[DFT-r2SCAN] a-InGaO (In:Ga = 2:1), O atom (bonded to 3 In and 1 Ga; 3.33 Å from the defect) at interstitial H (charge +1; as a hydroxyl; nearest metals Ga at 2.5 Å, In at 2.7 Å, In at 2.8 Å, Ga at 3.1 Å and In at 3.1 Å) (remark: not checked against measurements; a learned potential made the glass; includes a lasting rearrangement of the glass; without the cell's charged background, about 0.2 eV higher per unit of positive charge; with the core hole its sign may differ): initial-state O 1s binding-energy shift (relative to its element's mean in the defect-free film) = 0.21 eV, initial-state O 1s binding-energy shift (relative to the same atom without the defect) = -0.16 eV
[DFT-r2SCAN] amorphous In-Ga-Zn-O (In:Ga:Zn = 3:2:1), O atom (bonded to 2 In and 1 Ga; 3.98 Å from the defect) at interstitial H (charge -1; as a hydroxyl; nearest metals Ga at 2.4 Å, In at 2.5 Å, In at 2.8 Å, In at 3.0 Å and In at 3.6 Å) (remark: not checked against measurements; a learned potential made the glass; it may ionize in a larger cell; metals trap two of the electrons, and in HSE06 such forms are almost never as stable as charge +1; without the cell's charged background, about 0.2 eV higher per unit of positive charge; with the core hole its sign may differ): initial-state O 1s binding-energy shift (relative to its element's mean in the defect-free film) = -0.31 eV, initial-state O 1s binding-energy shift (relative to the same atom without the defect) = 0.08 eV
[DFT-r2SCAN] a-GaZnO (Ga:Zn = 1:1), O atom (bonded to 2 Ga and 1 Zn; 3.41 Å from the defect) at an O vacancy holding two H (charge 0; as two H on metals; the missing O was bonded to 2 Ga and 1 Zn; nearest metals Ga at 1.8 Å, Zn at 2.0 Å, Zn at 3.0 Å, Zn at 3.1 Å and Ga at 3.2 Å) (remark: not checked against measurements; a learned potential made the glass; includes a lasting rearrangement of the glass; with the core hole its sign may differ): initial-state O 1s binding-energy shift (relative to its element's mean in the defect-free film) = -0.45 eV, initial-state O 1s binding-energy shift (relative to the same atom without the defect) = 0.07 eV
[DFT-r2SCAN] amorphous In-Ga-Zn-O (In:Ga:Zn = 1:2:1), O atom (bonded to 2 In and 1 Ga; 2.56 Å from the defect) at an O vacancy (charge 0; the missing O was bonded to 1 In and 2 Ga; nearest metals Ga at 1.5 Å, Ga at 1.6 Å, In at 2.3 Å, Zn at 2.9 Å and Zn at 2.9 Å) (remark: not checked against measurements; a learned potential made the glass; with the core hole its sign may differ): initial-state O 1s binding-energy shift (relative to its element's mean in the defect-free film) = -0.11 eV, initial-state O 1s binding-energy shift (relative to the same atom without the defect) = 0.14 eV
[DFT-r2SCAN] a-InGaZnO₄ at a low density of 5.24 g/cm³, O atom (bonded to 1 In and 2 Ga; 3.63 Å from the defect) at interstitial H (charge -1; as a hydroxyl; nearest metals Zn at 2.6 Å, In at 2.7 Å, Ga at 3.4 Å, Ga at 3.5 Å and Zn at 3.6 Å) (remark: not checked against measurements; a learned potential made the glass; metals trap two of the electrons, and in HSE06 such forms are almost never as stable as charge +1; includes a lasting rearrangement of the glass; without the cell's charged background, about 0.2 eV higher per unit of positive charge; with the core hole its sign may differ): initial-state O 1s binding-energy shift (relative to its element's mean in the defect-free film) = 0.35 eV, initial-state O 1s binding-energy shift (relative to the same atom without the defect) = -0.05 eV
[DFT-r2SCAN] a-InZnO (In:Zn = 1:1), O atom (bonded to 1 In and 2 Zn; to 2 In and 2 Zn without the defect; 2.78 Å from the defect) at interstitial H (charge -1; as a hydroxyl; nearest metals Zn at 2.5 Å, Zn at 2.5 Å, In at 2.6 Å, In at 2.9 Å and In at 3.1 Å) (remark: not checked against measurements; a learned potential made the glass; it may ionize in a larger cell; metals trap two of the electrons, and in HSE06 such forms are almost never as stable as charge +1; includes a lasting rearrangement of the glass; without the cell's charged background, about 0.2 eV higher per unit of positive charge; with the core hole its sign may differ): initial-state O 1s binding-energy shift (relative to its element's mean in the defect-free film) = -0.18 eV, initial-state O 1s binding-energy shift (relative to the same atom without the defect) = -0.23 eV
[DFT-r2SCAN] amorphous In-Ga-Zn-O (In:Ga:Zn = 2:3:1), O atom (bonded to 1 In and 2 Ga; 2.86 Å from the defect) at an O vacancy (charge +2; the missing O was bonded to 2 In and 2 Ga; nearest metals Ga at 2.2 Å, In at 2.4 Å, In at 2.5 Å, Ga at 3.0 Å and Ga at 3.3 Å) (remark: not checked against measurements; a learned potential made the glass; without the cell's charged background, about 0.2 eV higher per unit of positive charge; with the core hole its sign may differ): initial-state O 1s binding-energy shift (relative to its element's mean in the defect-free film) = 0.10 eV, initial-state O 1s binding-energy shift (relative to the same atom without the defect) = 0.20 eV
[DFT-r2SCAN] amorphous In-Ga-Zn-O (In:Ga:Zn = 3:1:2), O atom (bonded to 3 In, 1 Ga and 1 Zn; to 2 In, 1 Ga and 1 Zn without the defect; 2.77 Å from the defect) at an O vacancy with one H 4.4 Å away (charge -1; as H on metal; the missing O was bonded to 3 In; the metals nearest to the vacant site are In at 1.5 Å, In at 2.2 Å, Ga at 2.5 Å, In at 2.7 Å and In at 3.5 Å) (remark: not checked against measurements; a learned potential made the glass; it may ionize in a larger cell; metals trap two of the electrons, and in HSE06 such forms are almost never as stable as charge +1; includes a lasting rearrangement of the glass; without the cell's charged background, about 0.2 eV higher per unit of positive charge; with the core hole its sign may differ): initial-state O 1s binding-energy shift (relative to its element's mean in the defect-free film) = 0.38 eV, initial-state O 1s binding-energy shift (relative to the same atom without the defect) = 0.34 eV
[DFT-r2SCAN] a-InZnO (In:Zn = 1:3), O atom (bonded to 1 In and 3 Zn; 3.80 Å from the defect) at an O vacancy (charge 0; the missing O was bonded to 2 In and 1 Zn; nearest metals Zn at 1.2 Å, In at 1.9 Å, In at 2.1 Å, Zn at 3.2 Å and Zn at 3.4 Å) (remark: not checked against measurements; a learned potential made the glass; with the core hole its sign may differ): initial-state O 1s binding-energy shift (relative to its element's mean in the defect-free film) = 0.04 eV, initial-state O 1s binding-energy shift (relative to the same atom without the defect) = 0.10 eV
[DFT-r2SCAN] amorphous In-Ga-Zn-O (In:Ga:Zn = 5:1:6), O atom (bonded to 2 In and 1 Ga; 1.60 Å from the defect) at interstitial H (charge +1; as a hydroxyl; nearest metals Zn at 2.4 Å, Zn at 2.4 Å, In at 2.6 Å, Ga at 2.7 Å and In at 2.9 Å) (remark: not checked against measurements; a learned potential made the glass; without the cell's charged background, about 0.2 eV higher per unit of positive charge; with the core hole its sign may differ): initial-state O 1s binding-energy shift (relative to its element's mean in the defect-free film) = 0.72 eV, initial-state O 1s binding-energy shift (relative to the same atom without the defect) = 0.43 eV
[DFT-r2SCAN] a-InZnO (In:Zn = 5:1), O atom (bonded to 3 In and 2 Zn; to 3 In and 1 Zn without the defect; 3.99 Å from the defect) at an O vacancy holding one H (charge +1; as H on metal; the missing O was bonded to 2 In and 1 Zn; nearest metals Zn at 1.9 Å, In at 2.2 Å, In at 2.6 Å, Zn at 2.7 Å and In at 3.3 Å) (remark: not checked against measurements; a learned potential made the glass; includes a lasting rearrangement of the glass; without the cell's charged background, about 0.2 eV higher per unit of positive charge; with the core hole its sign may differ): initial-state O 1s binding-energy shift (relative to its element's mean in the defect-free film) = 0.00 eV, initial-state O 1s binding-energy shift (relative to the same atom without the defect) = -0.18 eV
[DFT-r2SCAN] amorphous In-Ga-Zn oxide (In:Ga:Zn = 1:4:1), O atom (bonded to 3 In and 1 Ga; 3.34 Å from the defect) at an O vacancy holding two H (charge +2; as one H on metal and a hydroxyl; the missing O was bonded to 2 Ga and 1 Zn; nearest metals Ga at 1.8 Å, Ga at 1.9 Å, Zn at 2.6 Å, Ga at 2.9 Å and Ga at 3.7 Å) (remark: not checked against measurements; a learned potential made the glass; without the cell's charged background, about 0.2 eV higher per unit of positive charge; with the core hole its sign may differ): initial-state O 1s binding-energy shift (relative to its element's mean in the defect-free film) = 0.24 eV, initial-state O 1s binding-energy shift (relative to the same atom without the defect) = 0.13 eV
[DFT-r2SCAN] a-InGaO (In:Ga = 1:5), O atom (bonded to 2 In and 2 Ga; 3.28 Å from the defect) at an O vacancy (charge +2; the missing O was bonded to 3 Ga; nearest metals Ga at 1.9 Å, Ga at 1.9 Å, Ga at 2.0 Å, Ga at 3.5 Å and Ga at 3.6 Å) (remark: not checked against measurements; a learned potential made the glass; without the cell's charged background, about 0.2 eV higher per unit of positive charge; with the core hole its sign may differ): initial-state O 1s binding-energy shift (relative to its element's mean in the defect-free film) = -0.25 eV, initial-state O 1s binding-energy shift (relative to the same atom without the defect) = -0.17 eV
[DFT-r2SCAN] amorphous In-Ga-Zn-O (In:Ga:Zn = 10:1:1), O atom (bonded to 3 In and 1 Ga; 3.53 Å from the defect) at interstitial H (charge -1; as H on metal; nearest metals In at 1.8 Å, Ga at 2.3 Å, In at 2.9 Å, In at 2.9 Å and In at 3.7 Å) (remark: not checked against measurements; a learned potential made the glass; usually not the lowest form at this charge; without the cell's charged background, about 0.2 eV higher per unit of positive charge; with the core hole its sign may differ): initial-state O 1s binding-energy shift (relative to its element's mean in the defect-free film) = 0.37 eV, initial-state O 1s binding-energy shift (relative to the same atom without the defect) = -0.11 eV
[DFT-r2SCAN] a-InGaO (In:Ga = 1:2), O atom (bonded to 3 Ga; 3.98 Å from the defect) at an O vacancy holding two H (charge 0; as two H on metals; the missing O was bonded to 3 Ga; nearest metals Ga at 1.9 Å, Ga at 2.3 Å, Ga at 2.7 Å, Ga at 3.0 Å and Ga at 3.3 Å) (remark: not checked against measurements; a learned potential made the glass; includes a lasting rearrangement of the glass; with the core hole its sign may differ): initial-state O 1s binding-energy shift (relative to its element's mean in the defect-free film) = 0.30 eV, initial-state O 1s binding-energy shift (relative to the same atom without the defect) = 0.45 eV
[DFT-r2SCAN] amorphous In-Ga-Zn oxide (In:Ga:Zn = 3:1:1), O atom (bonded to 3 In; 2.85 Å from the defect) at an O vacancy holding two H (charge 0; as two H on metals; the missing O was bonded to 1 In and 2 Ga; nearest metals Ga at 2.0 Å, Ga at 2.2 Å, In at 2.7 Å, In at 3.4 Å and In at 3.6 Å) (remark: not checked against measurements; a learned potential made the glass; with the core hole its sign may differ): initial-state O 1s binding-energy shift (relative to its element's mean in the defect-free film) = -0.88 eV, initial-state O 1s binding-energy shift (relative to the same atom without the defect) = 0.05 eV
[DFT-r2SCAN] amorphous In-Ga-Zn oxide (In:Ga:Zn = 4:1:1), O atom (bonded to 3 In; 2.04 Å from the defect) at interstitial H (charge +1; as a hydroxyl; nearest metals In at 2.5 Å, In at 2.5 Å, In at 2.8 Å, In at 3.0 Å and In at 3.3 Å) (remark: not checked against measurements; a learned potential made the glass; without the cell's charged background, about 0.2 eV higher per unit of positive charge; with the core hole its sign may differ): initial-state O 1s binding-energy shift (relative to its element's mean in the defect-free film) = -0.21 eV, initial-state O 1s binding-energy shift (relative to the same atom without the defect) = 0.13 eV
[DFT-r2SCAN] amorphous Ga-Zn oxide (Ga:Zn = 2:1), O atom (bonded to 1 Ga and 2 Zn; 2.93 Å from the defect) at an O vacancy (charge 0; the missing O was bonded to 3 Ga; nearest metals Ga at 1.4 Å, Ga at 1.6 Å, Ga at 2.0 Å, Zn at 3.4 Å and Ga at 3.5 Å) (remark: not checked against measurements; a learned potential made the glass; with the core hole its sign may differ): initial-state O 1s binding-energy shift (relative to its element's mean in the defect-free film) = -0.56 eV, initial-state O 1s binding-energy shift (relative to the same atom without the defect) = -0.12 eV
[DFT-r2SCAN] amorphous In-Ga-Zn-O (In:Ga:Zn = 1:1:4), O atom (bonded to 1 In, 1 Ga and 2 Zn; 3.02 Å from the defect) at an O vacancy with one H 2.1 Å away (charge -1; as H on metal; the missing O was bonded to 1 Ga and 2 Zn; the metals nearest to the vacant site are Ga at 1.5 Å, Zn at 1.6 Å, Zn at 1.9 Å, Ga at 3.3 Å and Zn at 3.4 Å) (remark: not checked against measurements; a learned potential made the glass; it may ionize in a larger cell; metals trap two of the electrons, and in HSE06 such forms are almost never as stable as charge +1; without the cell's charged background, about 0.2 eV higher per unit of positive charge; with the core hole its sign may differ): initial-state O 1s binding-energy shift (relative to its element's mean in the defect-free film) = 0.25 eV, initial-state O 1s binding-energy shift (relative to the same atom without the defect) = -0.24 eV
[DFT-r2SCAN] a-GaZnO (Ga:Zn = 5:1), O atom (bonded to 4 Ga; to 3 Ga without the defect; 3.95 Å from the defect) at an O vacancy holding one H (charge -1; as H on metal; the missing O was bonded to 3 Ga; nearest metals Ga at 1.9 Å, Ga at 2.0 Å, Ga at 2.5 Å, Ga at 2.9 Å and Zn at 3.0 Å) (remark: not checked against measurements; a learned potential made the glass; metals trap two of the electrons; includes a lasting rearrangement of the glass; without the cell's charged background, about 0.2 eV higher per unit of positive charge; with the core hole its sign may differ): initial-state O 1s binding-energy shift (relative to its element's mean in the defect-free film) = -0.28 eV, initial-state O 1s binding-energy shift (relative to the same atom without the defect) = -0.28 eV
[DFT-r2SCAN] amorphous In-Ga-Zn-O (In:Ga:Zn = 2:1:2), O atom (bonded to 1 In, 1 Ga and 1 Zn; to 1 In, 1 Ga and 2 Zn without the defect; 2.70 Å from the defect) at an O vacancy (charge 0; the missing O was bonded to 1 In, 1 Ga and 1 Zn; nearest metals Ga at 1.7 Å, Zn at 1.8 Å, Zn at 2.6 Å, In at 2.9 Å and Ga at 3.7 Å) (remark: not checked against measurements; a learned potential made the glass; with the core hole its sign may differ): initial-state O 1s binding-energy shift (relative to its element's mean in the defect-free film) = -0.12 eV, initial-state O 1s binding-energy shift (relative to the same atom without the defect) = 0.10 eV
[DFT-r2SCAN] amorphous Ga₂O₃, O atom (bonded to 3 Ga; 3.70 Å from the defect) at interstitial H (charge -1; as H on metal; nearest metals Ga at 1.6 Å, Ga at 1.8 Å, Ga at 2.8 Å, Ga at 2.8 Å and Ga at 3.0 Å) (remark: not checked against measurements; a learned potential made the glass; usually not the lowest form at this charge; includes a lasting rearrangement of the glass; without the cell's charged background, about 0.2 eV higher per unit of positive charge; with the core hole its sign may differ): initial-state O 1s binding-energy shift (relative to its element's mean in the defect-free film) = -0.33 eV, initial-state O 1s binding-energy shift (relative to the same atom without the defect) = -0.01 eV
[DFT-r2SCAN] a-InGaO (In:Ga = 1:1), O atom (bonded to 1 In and 2 Ga; 3.37 Å from the defect) at an O vacancy holding one H (charge -1; as H on metal; the missing O was bonded to 2 In and 1 Ga; nearest metals Ga at 1.9 Å, In at 2.3 Å, In at 2.5 Å, In at 3.6 Å and Ga at 3.7 Å) (remark: not checked against measurements; a learned potential made the glass; it may ionize in a larger cell; metals trap two of the electrons, and in HSE06 such forms are almost never as stable as charge +1; without the cell's charged background, about 0.2 eV higher per unit of positive charge; with the core hole its sign may differ): initial-state O 1s binding-energy shift (relative to its element's mean in the defect-free film) = 0.37 eV, initial-state O 1s binding-energy shift (relative to the same atom without the defect) = 0.01 eV
[DFT-r2SCAN] a-InZnO (In:Zn = 2:1), O atom (bonded to 3 In and 1 Zn; 3.57 Å from the defect) (the higher in shift of 2 such) at an O vacancy (charge +2; the missing O was bonded to 3 In; nearest metals In at 2.0 Å, In at 2.5 Å, In at 3.4 Å, In at 3.5 Å and In at 3.7 Å) (remark: not checked against measurements; a learned potential made the glass; without the cell's charged background, about 0.2 eV higher per unit of positive charge; with the core hole its sign may differ): initial-state O 1s binding-energy shift (relative to its element's mean in the defect-free film) = 0.10 eV, initial-state O 1s binding-energy shift (relative to the same atom without the defect) = 0.03 eV